Simulation summary

ScFeP [Pnma]; DFT-r2SCAN; formation energy per atom -1.07 eV/atom